{"compound": "Mg2GeSiO6", "space_group": "R3, rhombohedral", "method": "SevenNet-0 (machine-learned potential)", "cell volume per atom [A^3/atom]": 9.6}
{"compound": "Ba4HgSnS6", "space_group": "P-3m1, trigonal", "method": "PET-OMat-S (machine-learned potential)", "remark": "without LO-TO splitting", "ω_max(Γ) [1/cm]": 232}